CuC5NH5Cl3 (No. 2); HSE06; calculated band gap Eg 2.71 eV
Hf6AuIn (No. 200); r2SCAN; interband ε2 at 3 eV 11; interband ε2 at 5 eV 7.0
VMnSb (No. 216); r2SCAN; ratio of absorption cross-section to particle volume for a small sphere suspended in water at wavelengths of 400 to 700 nm 11 μm²/μm³; ratio of absorption cross-section to particle volume for a small sphere suspended in water at wavelengths of 700 to 1350 nm 6.4 μm²/μm³
TiMnIr6 (No. 123); r2SCAN; Fermi-level density of states g(EF) in the presence of SOC 0.84 per eV per atom; cohesive energy Ec including the spin-orbit interaction 6.28 eV/atom